Calculated properties

crystal & system & method & remark & maximum potential energy along the trajectory relative to the perfect crystal [eV] \\
\hline
Si3N4 & recoiling Si atom, β-Si3N4 structure, bonded to 4 N, 182-atom cell at 0 K, kicked about 3° off [11-20], 25° from pointing at a bonded neighbour, on a line that passes 0.7 Å from the N atom 1.6 Å ahead, one trajectory after a recoil of 39.1 eV & HSE06 on r²SCAN geometries & not checked against measurements & 33.06 \\